Calculated properties

Within r2SCAN+rVV10, a hexagonal wurtzite Al0.67Sc0.33N(0001) slab between the Ti-terminated (111) surfaces of two TiN electrodes shorted together (8 cation planes thick, ordered alloy with zigzag chains of the rarer cation, rock-salt TiN strained to fit the film, single domain, with 1/3 O added for each outermost cation at its top interface, polarized away from the top interface) (remark: not checked against measurements) is found to have a mean out-of-plane polar cation-anion offset in the bulk of 0.50 Å.
Within r2SCAN+rVV10, a hexagonal wurtzite Al0.86B0.14N(0001) slab between the N-terminated (111) surfaces of two VN electrodes shorted together (8 cation planes thick, ordered alloy with zigzag chains of the rarer cation, rock-salt VN strained to fit the film, single domain) (remark: not checked against measurements) is found to have a mean out-of-plane polar cation-anion offset in the bulk of 0.56 Å.